Calculated properties

| compound | case | theory | remark | net Mo growth per cycle at 400 °C [atoms/nm²] |
|---|---|---|---|---|
| thermal ALD of Mo on Mo(110) from Mo((CH3)3CN)2(N(CH3)2)2, then O2, then CH3OH | doses: 10 Pa for 2 s then 100 Pa for 10 s then 100 Pa for 10 s, with 5 s purges | a mean-field microkinetic model on optB88-vdW//rev-vdW-DF2 (worse than guessing on published processes) | this model missed its lab check; the model has no sink for the precursor's carbon, so any that stays limits growth; saturation is unsure, as dense layers rebuild the surface; no growth of Mo; that may be false, as this functional puts deposition too far uphill; not yet steady | 0.011 |